DFT results

| Crystal | Space group | Method | Excess enthalpy over a mechanical mixture of F-43m TaFe4Cd and F-43m TaMn4Cd [meV/atom] |
|---|---|---|---|
| TaMn2Fe2Cd | C2 | MACE-MPA-0 (machine-learned potential) | 41.99 |